{"compound": "Sc12Cu3CsGe3Te12", "space_group": "P-62m, #189", "method": "r²SCAN", "remark": "the magnetic order is undecided", "total magnetic moment per atom [μB per atom]": 0.1}